Computed values

Q: What does r2SCAN give for an O atom (bonded to 2 Ga and 1 Zn; 3.05 Å from the defect) at interstitial H (charge -1; as a hydroxyl; nearest metals Zn at 2.5 Å, Zn at 2.5 Å, In at 2.6 Å, Ga at 2.7 Å and Ga at 2.9 Å) in InGaZnO4 (amorphous, low density, 5.53 g/cm³) (remark: such values missed their lab check; a learned potential made the glass; metals trap two of the electrons, and in HSE06 such forms are almost never as stable as charge +1)?
A: The oxygen-17 quadrupolar coupling C_Q is 5.86 MHz and the EFG tensor asymmetry is 0.68.